Q: What does r2SCAN give for ZrLiRb2OF5 (I4mm, #107)?
A: The total (electronic + ionic) dielectric constant is 8.

Task: estimate the PBEsol result for LiSbO2 (C2/c, #15).
Answer: total (electronic + ionic) dielectric constant 10

Q: What does r2SCAN give for Al2BeTe2Se2 (P1, #1)?
A: The total (electronic + ionic) dielectric constant is 9.

Task: estimate the PBEsol result for GaInCdTe2S2 (P1, #1) (same cell size and shape as ZnInGaTe2S2) (remark: doubtful).
Answer: total (electronic + ionic) dielectric constant 12